First-principles data

| Crystal | Space group | Theory | Magnetic moment [μB per atom] |
|---|---|---|---|
| Lu$_4$(CN$_2$)$_3$Cl$_6$ | C2, #5 | PBE | 0.00 |
| SnGeSe2 | R3m | PBE | 0.00 |
| Cr$_2$V$_3$Se$_6$ | C2/m, #12 | r2SCAN | 0.00 |
| LiCu$_3$Se$_3$ | P2$_1$/m, #11 | r2SCAN+rVV10 | 0.00 |
| UTiO$_5$ | P2$_1$, #4 | r2SCAN+rVV10 | 0.00 |
| UAs | P6$_3$/mmc, #194 | PBE | 1.35 |
| EuPtGe | P2$_1$3, #198 | r2SCAN | 2.32 |
| Y$_2$GeI$_2$ | R$\bar{3}$m, #166 | r2SCAN+rVV10 | 0.00 |